Computed values

[DFT (r2SCAN)] ThGe2 [Cmmm, no. 65]: calculated band gap = 0.0 eV
[DFT (r2SCAN)] NiAs [P-6m2, no. 187]: calculated band gap = 0.0 eV; vs expt.: NiAs (niccolite, P63/mmc): band gap = 0 eV (metallic, no gap)